1. Cr2Ni (Fmmm), on the lattice of Nb2Ni: PBEsol D(E) averaged from about 0.2 eV below to about 0.2 eV above EF 1.706 states/eV per atom, average Fermi velocity 1.889 10⁵ m/s
2. Mo4C2SiGe (P-6m2): LDA D(E) averaged from about 0.2 eV below to about 0.2 eV above EF 0.549 states/eV per atom